the Sc$_3$Rh$_2$Pt (101) surface in P4/mmm (thickness t = 9.1 Å) was studied in AM05, where its E$_{vac}$ − E$_F$ equals 2.82 eV.

A film, in (0001) orientation, of Li$_2$NiO$_2$ (about 10 Å thick, with copper in place of the outermost lithium) was studied in PBEsol, where its E$_{vac}$ − E$_F$ equals 4.32 eV.

A film, in (101) orientation, of MgTi$_2$Ir$_2$ (~11 Å thick, indexed on the ordered crystal's axes, outermost Ir replaced by Ru) was studied in PBEsol, where its E$_{vac}$ − E$_F$ equals 3.77 eV.

The (100) surface of BaCaZn in I4mm (13.5 Å film) was studied in PBEsol, where its E$_{vac}$ − E$_F$ equals 2.80 eV.

Within HSE06, the LaNiGa$_3$ (100) surface in I$\bar{4}$m2 (thickness t = 6.3 Å) is found to have an E$_{vac}$ − E$_F$ of 3.60 eV.

Within r²SCAN+SOC, the (110) surface of Ti2WRu in P4/mmm (8.7 Å film) is found to have an E$_{vac}$ − E$_F$ of 4.59 eV.

Within optB88-vdW, the Pt$_8$Sn (110) surface in I4/mmm (thickness t = 11.8 Å) is found to have an E$_{vac}$ − E$_F$ of 5.80 eV.

Within r²SCAN, the MgAgSn (110) surface in I4/mmm (thickness t = 9.0 Å) is found to have an E$_{vac}$ − E$_F$ of 3.98 eV.

the Zr$_2$Ir$_6$B (111) surface in Fm$\bar{3}$m (thickness t = 4.6 Å) was studied in HSEsol (remark: doubtful), where its E$_{vac}$ − E$_F$ equals 5.09 eV.

A film, in (001) orientation, of BaIrAs$_2$ (~11 Å thick, indexed on the ordered crystal's axes, outermost Ir replaced by Ru) was studied in SG4, where its E$_{vac}$ − E$_F$ equals 3.22 eV.

the CaMgLaAg (110) surface in P4mm (thickness t = 10.6 Å) was studied in r²SCAN, where its E$_{vac}$ − E$_F$ equals 3.02 eV.

The (10-10) surface of Mg2Ga in P63/mmc (10.8 Å film) was studied in PBEsol, where its E$_{vac}$ − E$_F$ equals 3.86 eV.

Within PBEsol, the (100) surface of NiAl2 in C2/m (12.8 Å film) is found to have an E$_{vac}$ − E$_F$ of 4.46 eV.

Within r²SCAN, the (10-10) surface of FeIrGa in P-62m (10.3 Å film) is found to have an E$_{vac}$ − E$_F$ of 4.87 eV.

A film, in (110) orientation, of NbRh$_2$Al (about 8 Å thick, with gallium in place of the outermost aluminum) was studied in r²SCAN, where its E$_{vac}$ − E$_F$ equals 4.50 eV.

Within r²SCAN, the Ba$_2$AuSi (11$\bar{2}$0) surface in R3m (thickness t = 8.9 Å) is found to have an E$_{vac}$ − E$_F$ of 2.41 eV.

Within LDA, a sheet of GeSbTe3 (remark: doubtful) is found to have an E$_{vac}$ − E$_F$ of 4.99 eV.

the CaPd$_4$Ga$_2$Al (10$\bar{1}$0) surface in R$\bar{3}$m (thickness t = 6.2 Å) was studied in HSEsol, where its E$_{vac}$ − E$_F$ equals 3.92 eV.

Within vdW-DF3-opt2, the Pt$_5$Cu (110) surface in P4/mmm (thickness t = 5.8 Å) is found to have an E$_{vac}$ − E$_F$ of 5.82 eV.

Within r²SCAN+D3(BJ), a two-dimensional crystal of MoVS$_3$Se in Pm (1 monolayer) (remark: doubtful) is found to have an E$_{vac}$ − E$_F$ of 6.05 eV.

Within HSE06, the (110) surface of Co4NiAl5 in P4/mmm (8.0 Å film) is found to have an E$_{vac}$ − E$_F$ of 4.69 eV.

Within MS0, the YNi$_2$Zn$_4$ (101) surface in I4/mmm (thickness t = 11.7 Å) is found to have an E$_{vac}$ − E$_F$ of 4.63 eV.

Within r²SCAN, the Pt$_4$Ag (10$\bar{1}$1) surface in R$\bar{3}$m (thickness t = 9.5 Å) is found to have an E$_{vac}$ − E$_F$ of 5.31 eV.

the Pd$_3$AuZn (001) surface in C2/c (thickness t = 6.8 Å) was studied in r²SCAN, where its E$_{vac}$ − E$_F$ equals 5.12 eV.